Calculated properties

orthorhombic TmSc2Bi [Cmcm, orthorhombic] was studied in DFT-r2SCAN, where its bulk modulus equals 64 GPa. monoclinic W2As3 [C2/m, monoclinic] was studied in DFT-r2SCAN, where its bulk modulus equals 144 GPa. Within DFT-r2SCAN, cubic Sc3ZnO [Pm-3m, cubic] is found to have a bulk modulus of 109 GPa. Within DFT-r2SCAN, orthorhombic Y2Co3Al9 [Cmcm, orthorhombic] is found to have a bulk modulus of 120 GPa. Within DFT-r2SCAN, Ba4InTaO8 [Cmmm] is found to have a bulk modulus of 111 GPa. tetragonal BaTi2As2O [P4/mmm, tetragonal] was studied in DFT-r2SCAN, where its bulk modulus equals 81 GPa. Within DFT-r2SCAN, orthorhombic Ca2In5Bi [Pbam, orthorhombic] is found to have a bulk modulus of 42 GPa. Within r²SCAN+rVV10, chalcopyrite silver aluminum selenide is found to have a bulk modulus of 62 GPa. Within DFT-r2SCAN, rhombohedral Hf2Ta2C3 [R-3m, rhombohedral] is found to have a bulk modulus of 256 GPa. orthorhombic K2PdTe2 [Immm, orthorhombic] was studied in DFT-r2SCAN, where its bulk modulus equals 25 GPa. orthorhombic Ti6TaRh5 [Immm, orthorhombic] was studied in DFT-r2SCAN, where its bulk modulus equals 197 GPa. Within DFT-PBEsol, orthorhombic Ti2ZnGe3 [Amm2, orthorhombic] is found to have a bulk modulus of 122 GPa. trirutile-type nickel tantalate was studied in r²SCAN+U, where its bulk modulus equals 210 GPa. tetragonal CuMg2AlTe4 [I-42m, tetragonal] was studied in r²SCAN+rVV10, where its bulk modulus equals 47 GPa. AlGe2Sb [I-42d] was studied in r²SCAN+rVV10, where its bulk modulus equals 61 GPa. Within DFT-r2SCAN, Pd4GaSn [Pnma] is found to have a bulk modulus of 131 GPa.